Calculated properties

- H:Si(001)-2×1, band of the symmetric B-H stretch of BH2 bonded to Ge and Si (one mode per cell) at the reacting site after the step BH3(g) + H* → BH2* + H2(g) (at a surface Ge atom next to Si), 2.4 nm² cell: DFT (PBEsol) (remark: the product may have lower forms) wave number (harmonic) 2462 cm⁻¹